First-principles data

DD-PBE0 on r2SCAN geometries gives a single Ir interstitial in H-free a-SiOC containing 9% C (charge q = -1, EF − E_VBM = Eg/2, mean of the per-cell minimum-energy sites) (remark: not checked against measurements; the glass is a bond-switching model; the glass settled further in some cells) a solution energy (against a free Ir atom) of -2.08 eV.
r2SCAN predicts that the point defect Hf_{Si} in TiSi₂ in No. 63 (lowest-energy inequivalent site, rich limits bounded by the elemental phases or spontaneous vacancy formation, competing compounds not considered) (remark: not checked against measurements) has a solution energy (Ti-rich, Hf from bulk Hf) of 0.26 eV and a solution energy (Si-rich, Hf from bulk Hf) of 0.96 eV.
RPBE on r2SCAN geometries predicts that Mn on Al's site in Ru2Al3 in I4/mmm (the lowest of the inequivalent sites) (remark: not checked against measurements) has a solution energy (against bulk Mn and bulk Al) of 1.07 eV.
PBEsol on r2SCAN geometries gives the point defect Ir_{Hf} in HfC in No. 225 (chemical potentials bounded by the elemental phases or spontaneous vacancy formation, competing compounds not considered) (remark: not checked against measurements) a solution energy (Hf-rich, Ir from bulk Ir) of 3.72 eV and a solution energy (C-rich, Ir from bulk Ir) of 2.51 eV.
optB86b-vdW on r2SCAN geometries gives the point defect Mn_{Hf} in HfB₂ in No. 191 (chemical potentials bounded by the elemental phases or spontaneous vacancy formation, competing compounds not considered) (remark: not checked against measurements; may not be converged with the cell's size) a solution energy (Hf-rich, Mn from bulk Mn) of 3.33 eV and a solution energy (B-rich, Mn from bulk Mn) of 0.20 eV.
r2SCAN predicts that the point defect Os_{Ta} in TaSi₂ in No. 180 (remark: not checked against measurements) has a solution energy (against bulk Os and bulk Ta) of 1.30 eV.
RPBE on r2SCAN geometries predicts that Co on Si's site in ZrSi2 in Cmcm (the lowest of the inequivalent sites) (remark: not checked against measurements) has a solution energy (against bulk Co and bulk Si) of 0.58 eV.
PBEsol on r2SCAN geometries predicts that V on Zr's site in ZrB2 in P6/mmm (rich limits set by the pure elements or spontaneous vacancies, ignoring other compounds) (remark: not checked against measurements; may not be converged with the cell's size) has a solution energy (Zr-rich, V from bulk V) of 1.90 eV and a solution energy (B-rich, V from bulk V) of -1.34 eV.